We ran GGA-PBEsol on Bi substituting for Ti in Ti2HfCN2 (Immm) (under -0.8% of biaxial strain in the (100) plane (on the ordered crystal's own axes), 10% Bi) and found that its a is 3.157 Å, its lattice constant b is 4.355 Å, its lattice constant c is 9.097 Å, its average distance from the dopant site to its 6 nearest neighbors is 2.322 Å and its per-atom volume change ΔV/V0 is 2.491 %.